formula & space group & system & method & remark & result \\
\hline
the gas-phase dissociative ionization e⁻ + MoO2Cl2 → MoOCl2 + O⁺ + 2 e⁻ & - & - & B2GP-PLYP-D3(BJ)//ωB97X-D3(BJ) & not checked against measurements & thermodynamic energy threshold E$_{thr}$ at 0 K 20.06 eV \\
β-silicon nitride & - & $\mathrm{Sc_{Si}}$ defect, q = -1, without phonon-carrier scattering, orientational average & HSE06 (partly with r2SCAN force constants) + T-matrix and Boltzmann transport & the same calculation in r2SCAN missed its lab check on dopants that give free carriers; the defect's scattering is probably a little low; rough, as it's largely extrapolated to long waves; this method makes the pure crystal's conductivity far too high & k$_L$ (300 K, defect conc. 1e21 cm⁻³) 30.9 W/m-K \\
CH$_3$NHCCH$_2$(ads) → CH$_2$CNHCH$_2$(ads) + H(ads) on the Rh(111) surface & - & - & rev-vdW-DF2 & this method missed its lab check & intrinsic activation energy of the surface step, from the adsorbed reactant 0.71 eV \\
isolated neutral S–Se diatomic system & - & lowest electronic state found, relative to the separated-atom limit & scalar-relativistic PBE0 & not checked against measurements & interaction energy at a separation of 0.2 Å 10192.0 eV; interaction energy at a separation of 0.25 Å 6284.7 eV; interaction energy at a separation of 0.3 Å 4068.3 eV; interaction energy at a separation of 0.35 Å 2769.9 eV; interaction energy at a separation of 0.4 Å 1974.2 eV; interaction energy at a separation of 0.45 Å 1458.4 eV \\
gas-phase dissociation Hf(vinyl)(OMe)3⁻ → Hf(OMe)3 + C2H3⁻ & - & - & ωB97M-V//ωB97X-D3(BJ) & not checked against measurements; the ion is at best metastable & E$_{diss}$ at 0 K 2.47 eV \\
Ge (germanium) & - & $\mathrm{F_{i}}$–$\mathrm{Si_{Ge}}$ pair, at the experimental lattice parameters, charge state -1 & r²SCAN & - & mean Bader charge on 3 Ge atoms at 2.4 Å from the defect centre -0.08 e; mean Bader charge on 3 Ge atoms at 3.1 Å from the defect centre 0.09 e; Bader charge of one Ge atom 3.4 Å from the defect center -0.08 e; mean Bader charge on 3 Ge atoms at 3.6 Å from the defect centre 0.03 e; mean Bader charge on 4 Ge atoms at 4.2 Å from the defect centre -0.01 e; mean Bader charge on 3 Ge atoms at 5.4 Å from the defect centre -0.02 e \\
Pca2_1 HfO$_2$:(Y,Gd) with 6.25% Y and 6.25% Gd on the cation sublattice and 3.12% charge-compensating V_O on the O sublattice & - & stress-free, one Hf$_{28}$Y$_2$Gd$_2$O$_{62}$ SQS, monodomain, 1 = long axis, 3 = polarization direction with fluorite as the nonpolar reference & DFT-LDA & not checked against measurements & stress-form piezoelectric constant (e33) -0.77 C/m2; stress-form piezoelectric constant (e31) 0.39 C/m2; stress-form piezoelectric constant (e32) -1.01 C/m2; stress-form piezoelectric constant (e15) 0.39 C/m2; stress-form piezoelectric constant (e24) 0.77 C/m2 \\
InGaZnO$_4$ (IGZO) & P2/m, monoclinic & $\mathrm{F_{i}}$–$\mathrm{Al_{Zn}}$ pair, cation-ordered structure, lowest-energy configuration for each charge state & HSE & not checked against measurements & lowest eigenvalue of the elastic dipole tensor in charge state 0 (positive for lattice expansion) -0.2 eV; middle principal value of the elastic dipole tensor P$_{ij}$ at q = 0 (positive = expands the crystal) 10.0 eV; elastic dipole tensor, max. principal value (q = 0, > 0 for expansion) 11.2 eV \\
an O vacancy near the interface of SiO2 on the polar faces of 4H-SiC & - & 5.2 Å into the amorphous SiO2 from interface 1, the Si face, (0001), of 4H-SiC against SiO2, total charge 0, reaction: Si-Si + H2 → Si-H + H-Si & r²SCAN & one path at one site in one model; not checked against measurements & forward barrier height 2.00 eV; reverse barrier 3.27 eV; reaction energy ΔE$_r$ (E$_{FS}$ − E$_{IS}$) -1.27 eV \\
non-crystalline HfO$_2$ with 6.7 surface OH groups per square nanometer & - & reaction O-H* + Ru(PhEt)(Et-chd) → O-Ru(PhEt)(Et-chd·H)* (Ru(PhEt)(Et-chd) = (1-ethyl-1,4-cyclohexadiene)(ethylbenzene)ruthenium), supercell area 1.19 nm², p$_{gas}$ = 10 Pa & transition-state theory on rev-vdW-DF2//r2SCAN+rVV10 & this method missed its lab check on sticking probabilities; a lower path may exist; a structure isn't fully relaxed; crowded by its periodic images; one patch of a glass that a learned potential made & activation energy for reaction out of the adsorbed state from the Arrhenius equation at 250 °C 1.40 eV; log10[k(250 °C)/s⁻¹] for the adsorbed precursor state reacting -1.2; log10(k$_{rev}$/s⁻¹) at 250 °C 5.2; log10 of the forward rate per site in s⁻¹ at 250 °C, ignoring the reverse reaction -6.0 \\
zb-Al$_{0.75}$Sc$_{0.25}$N:Ga with Ga on 8.33% of cation sites & - & zero pressure, one Al$_{32}$Sc$_{12}$Ga$_4$N$_{48}$ SQS & DFT-LDA & - & a-axis lattice parameter 4.467 Å \\
aqueous cleavage of the Ti-N bond of Ti(NH2)3-NHTi(NH2)3 (a cluster model of a nitrogen-rich nitride of Ti) by HF with H3O⁺ & - & with 3 extra waters treated explicitly, 1 mol L⁻¹ preassembled etchant, metal first coordinates the incoming group & ωB97M-V/SMD//B3LYP-D4 & this method missed its lab check; includes the metal's uptake of water; the metal may hold too few waters; forms with a further bridge, which can be much lower, were left out & free energy of the pre-reaction complex with respect to the isolated reactants at 25 °C -531.0 kJ/mol; relative Gibbs energy of TS1 (Ti-F formation, 25 °C, separated reactants taken as zero) -502.2 kJ/mol; free energy of intermediate 1 (bond not yet cleaved, new ligand other than water bound to the metal) at 25 °C with respect to the separated reactants -577.7 kJ/mol; ΔG(TS2, 2 H transfers) vs. separated reactants at 25 °C -461.8 kJ/mol; Gibbs free energy of the second intermediate (bond intact, new non-water ligand on the metal) relative to the separated reactants at 25 °C -512.1 kJ/mol; free energy of the product complex with respect to the isolated reactants at 25 °C -615.0 kJ/mol \\
the reaction RuCp2* → Ru(Cp)* + (Cp)* on Ru(0001) & - & - & harmonic transition-state theory on RPBE//rev-vdW-DF2 & the saddle is mainly another motion than the bond's breaking & log10 k$_b$ (s⁻¹ per site, unit coverages) at 300 °C -14.3; log10 γ at 300 °C, γ = reaction probability per gas-surface collision -18.1 \\
gaseous Ir(CO)(NO) & - & name: carbonyl(nitrosyl)iridium & PBE0-D3(BJ)//ωB97X-D3(BJ) & not checked against measurements & E(neutral) − E(anion) with both at the neutral equilibrium geometry 1.25 eV; anion vertical detachment energy 1.90 eV \\
TiAl$_3$ (titanium trialuminide) & I4/mmm, tetragonal & $\mathrm{Mg_{Ti}}$ defect, chemical potentials bounded by the elemental phases or spontaneous vacancy formation, competing compounds not considered & RPBE on r2SCAN geometries & not checked against measurements & defect formation energy of dissolved Mg, Ti-rich chemical potentials, bulk Mg reference 1.98 eV; defect formation energy of dissolved Mg, Al-rich chemical potentials, bulk Mg reference 0.43 eV \\
polar orthorhombic (Pca21) Hf$_{0.5}$Zr$_{0.5}$O$_2$ with Ca on 6.25% of the cation sites and W on 6.25% of the cation sites & - & stress-free, one Hf$_{14}$Zr$_{14}$Ca$_2$W$_2$O$_{64}$ SQS, monodomain, 1 = long axis, 3 = polarization direction with fluorite as the nonpolar reference & r2SCAN+rVV10 & not checked against measurements & stiffness matrix element C44 86 GPa; stiffness matrix element C55 85 GPa; stiffness matrix element C66 122 GPa \\